Simulation summary

compound  space group  case  theory  remark  highest zone-center phonon [cm-1]
Sr2Co2GaGe  P4mm  -  PBEsol  without LO-TO splitting  278
AuO2F6  P-1  -  HSE06+D3(BJ)  without LO-TO splitting  2007
Pb2Ge2PAs3  C2  on the lattice of Cd2Ge2PAs3  r2SCAN  without LO-TO splitting  393
Ti2Si3C5  P3m1  -  r2SCAN  without LO-TO splitting  852
NaLiCdO2  C2/m  ε_biax = +2.25% in the (001) plane  HSE06  without LO-TO splitting  550
LiYLuF7  Amm2  -  r2SCAN  without LO-TO splitting  534
NaBiZr2O6  R3  -  HSE06  without LO-TO splitting  789
half-Heusler HfPtGe  -  +2.4% uniaxial strain parallel to [001]  PBEsol  without LO-TO splitting  184